crystal; case; functional; remark; BE(Ni 2p3/2) relative to the Fermi edge with single-line experimental calibration [eV]
clean Ni(111); "surface Ni atom (bonded to 9 Ni, and to O and C of the adsorbate; 0.1 Å above the adsorbate-free surface's top heavy atom) beside the adsorbed product of the step CoCp(CO)2 → Co(C5H5)(CO)* + CO*, at a coverage of 1.20/nm²"; RPBE ΔSCF on r2SCAN+rVV10 geometries; "its lab check passed, but had no case like this; its calibration, in a metal, may not carry over; the product may have lower forms; about the mean of a spin-split line"; 851.96
bare NiSi(010), in the setting Pnma, whose b is the shortest axis; "surface Ni atom (bonded to H and 4 Si, and to Si of the adsorbate; 0.2 Å above the adsorbate-free surface's top heavy atom) beside intact adsorbed SiH3(NMe2), coverage 0.89 per nm²"; PBEsol ΔSCF on r2SCAN+rVV10 geometries; "its lab check passed, but had no case like this; the thin slab distorts; the surface is metastable, as it has a lower form; its calibration, in a metal, may not carry over"; 853.67